Simulation summary

## first saddle point for oxidation of the Ga-As bond of Ga(OH)2(H2O)-AsH2, a cluster model of GaAs, by the HO2⁻ anion in water, 3 further explicit waters, etchant at 1 mol/L, multistep oxidation; at this point: As-O forms and O-O breaks
ωB97M-V/SMD//B3LYP-D4 results
remark: probably too high, as this functional overestimates saddles with a long O-O bond
Ga-As Wiberg bond order (bond to the leaving group): 0.83
intrinsic atomic orbital charge on the central Ga: 1.09 e
intrinsic atomic orbital charge on the leaving As: -0.04 e

## amorphous In-Ga mixed oxide with a molar In-to-Ga ratio of 1:2, O atom (bonded to 2 In and 2 Ga; 3.03 Å from the defect) at an O vacancy (charge +2; the missing O was bonded to 2 Ga; nearest metals Ga at 1.9 Å, Ga at 2.7 Å, Ga at 2.8 Å, In at 2.8 Å and Ga at 3.1 Å)
LAK on r2SCAN geometries results
remark: such values missed their lab check; a learned potential made the glass
quadrupole coupling C_Q of ¹⁷O: -3.43 MHz

## Hf(NH2)(HF)F3* on Hf/N-terminated HfN(100)
rev-vdW-DF2 results
remark: some starts fell apart, so it may be short-lived
Hf-N bond length within the adsorbate: 2.16 Å
N-H bond length within the adsorbate: 1.02 Å

## β-Si3N4 (P63/m), Se substitutional on N, N 2c site on the threefold axis, charge state -1, free-carrier scattering neglected, defect concentration 1 × 10²⁰ cm⁻³, 300 K, RTA
PBEsol (partly with r2SCAN force constants) + T-matrix and Boltzmann transport results
remark: the same calculation in r2SCAN missed its lab check on dopants that give free carriers; the defect's scattering is probably a little low; may not be converged in the phonon mesh; this method makes the pure crystal's conductivity far too high
phonon frequency (below which 50% of the heat is carried): 2.6 THz
phonon mean free path (below which 50% of the heat is carried): 200 nm

## short-circuited Au(001)/PbTiO3(001)/Au(001) capacitor with a tetragonal P4mm film, 16 cation planes, TiO2/PbO terminated (bottom/top), fcc Au electrodes strained to the film, abrupt monodomain model, P pointing toward the top interface
r2SCAN+rVV10 results
remark: not checked against measurements; the electrode is strained by up to 5.7%
out-of-plane electric field in the film (negative if it opposes the polarization): -2.6 MV/cm

## amorphous Ga-Zn mixed oxide with a molar Ga-to-Zn ratio of 1:1, O atom (neighbours Ga at 1.85 Å (which has 4 O), Ga at 1.90 Å (4 O), Ga at 1.93 Å (3 O); 3.18 Å from the defect) at an O vacancy holding one H (charge 0; as H on metal; the missing O was bonded to 1 Ga and 3 Zn; nearest metals Zn at 1.8 Å, Zn at 1.9 Å, Ga at 1.9 Å, Ga at 2.9 Å and Zn at 3.0 Å)
HSE06 on r2SCAN geometries results
remark: a learned potential made the glass; it may ionize in a larger cell; this form is never the stable one in HSE06
net s spin on the atom (in its PAW sphere): 0.013 electrons
net p spin on the atom (in its PAW sphere): 0.038 electrons

## low-k organosilicate glass (SiCOH) with a 1:1 CH3:Si ratio (Si22C22O33H66 supercell), reaction Si-CH3 + CH3OH → Si-OCH3 + CH4 of one molecule with one Si-CH3 bond, representative scissile bond of 1.84 Å, attacked Si center bearing 3 O and 1 C, departing C bearing 3 H and 1 Si, angled 110°, 111° and 113° from that bond
r2SCAN+rVV10 results
remark: this method missed its lab check on reaction energies; the glass is a bond-switching model
reaction energy (from the free gas and the empty glass, with the by-product removed to the gas, negative if favourable): -1.27 eV

## cubic GaAs, Cr substitutional on Ga, charge q = 0, 2S = 3, n_def = 1×10²⁰ cm⁻³
r2SCAN + T-matrix and Boltzmann transport results
remark: this method missed its lab check; leaves out scattering by the defect's spin or reorientation; rough, as its electronic state depends on the k-points
mean phonon-defect scattering rate from the mass change alone (0.5 THz): 0.00071 ns⁻¹
mean phonon-defect scattering rate from the mass change alone (1 THz): 0.013 ns⁻¹
mean phonon-defect scattering rate from the mass change alone (1.5 THz): 0.10 ns⁻¹
mean phonon-defect scattering rate from the mass change alone (2 THz): 0.73 ns⁻¹
mean phonon-defect scattering rate from the mass change alone (3 THz): 3.5 ns⁻¹
mean phonon-defect scattering rate from the mass change alone (4 THz): 0.55 ns⁻¹

## monoclinic ZrO2 (P21/c), Sr on Zr's site next to a vacancy of O, charge -2, on the O site with 3 Zr at 2.05 to 2.16 Å, atom: Zr with 6 O at 2.09 to 2.38 Å, 2.0 Å from the defect
HSE06 ΔSCF on r2SCAN geometries results
remark: such values missed their lab check, which had only other elements
core-level Zr 3d binding-energy shift (relative to the perfect crystal): -1.63 eV

## tetragonal SrTiO3 (I4/mcm), Al substitutional on Ti next to a H interstitial defect, charge +1, spin 1/2, about C1 symmetry, nucleus: Sr with 1 H at 2.44 Å and 11 O at 2.54 to 2.87 Å, 2.85 Å from the atom with the most spin
DD-PBE0 on HSE06 geometries results
remark: some of the distortion may be the host's own; the isotropic part lacks core polarization
isotropic ⁸⁷Sr hyperfine coupling a: 4.38 MHz
axial ⁸⁷Sr hyperfine coupling b (A∥ = a + 2b): 0.32 MHz

## C1 Mo1 (P-6m2), Mn substitutional on C
DFT (r2SCAN) results
remark: not checked against measurements
solution energy (against bulk Mn and diamond): 4.82 eV

## β-Ga2O3 (C2/m), Sr on Ga's site, charge +1, spin 1, on the Ga site with 6 O at a mean 2.00 Å, about Cs symmetry, nucleus: Ga with 4 O at 1.82 to 1.87 Å, 2.9 Å from the atom with the most spin, mean of 2 alike
hybrid DFT (HSE06) results
remark: a lower, rearranged state exists; the isotropic part lacks core polarization
principal ⁶⁹Ga hyperfine value (smallest in size): -17.6 MHz
principal ⁶⁹Ga hyperfine value (middle in size): -18.1 MHz
principal ⁶⁹Ga hyperfine value (largest in size): -19.0 MHz

## clean (111) surface of copper, C atom (bonded to H, 2 C and Ru; one of 5 alike) of intact adsorbed RuCpEt(CO)2, at a coverage of 1.14/nm²
PBEsol ΔSCF on r2SCAN+rVV10 geometries results
remark: not checked against measurements; a charge-transfer final state, so the main line may lie higher
core-level C 1s binding-energy shift (relative to C bonded to H, 2 C and Ru in gaseous RuCpEt(CO)2, after adding the adsorbate-free surface's work function): -0.63 eV

## Ni(acac)2 adsorbed on Al-terminated NiAl(100), acac: acetylacetonate
detailed balance with unit sticking on r2SCAN+rVV10//rev-vdW-DF2 results
remark: the same calculation in rev-vdW-DF2 missed its lab check on binding energies
log10 of the desorption rate constant in s⁻¹ (200 °C): -54.1
log10 of the desorption rate constant in s⁻¹ (300 °C): -40.9
log10 of the desorption rate constant in s⁻¹ (400 °C): -31.6

## elementary step *Ti(CH3)2 → *Ti(CH2)(CH3) + *H on the Si/Ti-terminated (131) facet of TiSi2 (C54 structure, a < b < c)
harmonic transition-state theory on r2SCAN+rVV10//rev-vdW-DF2 results
remark: the same calculation in rev-vdW-DF2 missed its lab check on barriers; the barrier may be too low, as DFT didn't follow the whole path
log10 of the forward rate constant in s⁻¹ (200 °C): 2.8
log10 of the forward rate constant in s⁻¹ (300 °C): 4.6
log10 of the forward rate constant in s⁻¹ (400 °C): 5.8
log10 of the backward rate constant in s⁻¹ (300 °C, per site at unit coverages): 8.7

## wurtzite AlN (P63mc), Ti on Al's site next to interstitial H, charge -1, Cs symmetry
DFT (r2SCAN) results
bond length H-Ti (at the defect): 1.728 Å
net spin moment: 1 μB

## a shorted capacitor of polar (Pca21) Hf0.5Zr0.5O2 (001) between Si-ended CoSi2(001) electrodes, 8 cation planes thick, ordered alloy, fluorite-type CoSi2 strained to fit the film, abrupt single-domain model, polarization counted from cubic fluorite, with 1/2 O removed for each outermost cation at its top interface, polarized away from the top interface
RPBE on r2SCAN+rVV10 geometries results
remark: not checked against measurements; the electrode is strained by up to 5.1%
shift of the top interface's electron barrier from the stoichiometric interface's: 0.21 eV

## Pt on Si's site with added H near the interface of SiO2 on Si0.75Ge0.25(001) strained to Si, in the Si0.75Ge0.25, 3.4 Å away from interface 1
TASK results
remark: one site in one model; not checked against measurements
transition level above valence band of Si0.75Ge0.25 (0/-1): 0.05 eV

## paraguanajuatite (Bi2Se3), Mo interstitial defect
r2SCAN+rVV10 results
remark: the spin is unsure; a lower state may be missing
unpaired electrons (charge +3): 3
local moment on the Mo atom (charge +3, in its PAW sphere): 2.39 μB

## Al1 Ru1 (Pm-3m), Ir diffusion by exchange with a vacancy, substitutional on the Al site, paired with an Al vacancy, chemical potentials limited by the elemental phases or spontaneous vacancy formation, competing compounds neglected
DFT (r2SCAN) results
remark: this method missed its lab check; an upper bound; the vacancy wasn't relaxed in its final electronic state; diffusion in real samples may be far faster
activation energy of diffusion with equilibrium vacancies (Ru-rich): 5.56 eV
activation energy of diffusion with equilibrium vacancies (Al-rich): 6.98 eV

## perovskite BaTiO3 with 6 Sr for Ba and 6 Hf for Ti in 8 formula units, one quasi-random cell, stress-free, space group Cc, pseudocubic axes a ≤ b ≤ c
PBEsol on r2SCAN+rVV10 geometries results
remark: not checked against measurements
mean Born effective charge of O along a: -2.87 e
mean Born effective charge of O along b: -2.87 e
mean Born effective charge of O along c: -2.77 e

## a-SiCN:H with 21 at.% H (modeled as Si46N32C26H28), reaction Si-H + H2 → Si-H + H2 of one molecule with one Si-H bond, attack at Si bearing 1 H, 1 N and 2 C, leaving H attached to 1 Si, at one 1.49 Å bond selected for a low-energy TS
r2SCAN on r2SCAN+rVV10 geometries results
remark: barely checked against measurements; the glass is a bond-switching model; other bonds change too; this glass's gap and easiest reactions may be those of defects; probably about 0.2 eV too low, to judge by coupled cluster on molecules
transition-state energy (relative to the free gas and the empty glass): 2.28 eV
activation barrier (from the molecule's lowest state beside the bond): 2.32 eV

## amorphous Ga-Zn mixed oxide with a molar Ga-to-Zn ratio of 2:1, O atom (neighbours Ga at 1.85 Å (which has 4 O), Ga at 1.91 Å (4 O), Zn at 2.07 Å (4 O), Zn at 2.36 Å (5 O)), quenched, defect-free, sample ID 3, 1 eV broadening applied, energy calibrant: measured ZnO peak
r2SCAN with half a core hole results
remark: such values missed their lab check; a learned potential made the glass
onset of the O K-edge absorption (where the cross-section reaches 0.25 Mb): 532.84 eV
centroid of the O K-edge absorption (over 528 to 548 eV): 538.91 eV
peak energy of the O K-edge absorption (1st of 2 peaks): 535.7 eV
peak energy of the O K-edge absorption (2nd of 2 peaks): 543.1 eV

## Sn at the Σ5 (001) twist grain boundary in fcc Ir, area per solute atom of 0.74 nm²
DFT (r2SCAN) results
remark: not checked against measurements
free-surface segregation energy from a substitutional site in bulk Ir (negative if bound) (solute at its most stable site on either fracture surface): -2.95 eV